Calculated properties

Crystal, Case, Theory, Remark, Hf 4f core-level shift (CLS) referenced to the same atom in the defect-free cell [eV]
m-phase HfO₂(001) on an amorphous SiO₂ layer, Hf atom (bonded to 5 O at 1.96 to 2.17 Å; 1.9 Å from the defect's centre; 1.7 Å into the monoclinic HfO2 from the interface) at an O vacancy (charge +1; spin moment 1 μB; 0.8 Å into the monoclinic HfO2 from the interface) in a stack, PBEsol ΔSCF on HSE06 geometries, atoms' shifts narrowly missed their lab check; one small model of the interface; the mean of any spin-split line; the frozen core made Hf's shifts 21% too large in test molecules, 0.61